Computed values

Crystal & System & Method & Remark & log10(r/s⁻¹) for barrier crossing per vacant site from the gas at 1 Torr and 25 °C & log10(r/s⁻¹) for barrier crossing per vacant site from the gas at 1 Torr and 250 °C & log10(r/s⁻¹) for barrier crossing per vacant site from the gas at 1 Torr and 600 °C & log10 of the rate constant in s⁻¹ for reaction from the adsorbed state at 25 °C & log10 of the rate constant in s⁻¹ for reaction from the adsorbed state at 250 °C \\
\hline
Si(100)-(2×1), with one H on each dimer atom & etch step (*Si)2(*SiH)SiI + HI(g) → (*Si)(*SiH)SiI2 + *SiH (HI breaking the Si-Si back bond), 1.18 nm² cell & transition-state theory on HSE06-D3(BJ)//r2SCAN+rVV10 with a ωB97M-V cluster correction & r2SCAN+rVV10 missed its lab check on barriers; a lower path may exist & -23.1 & -12.0 & -5.9 & -16.2 & -4.0 \\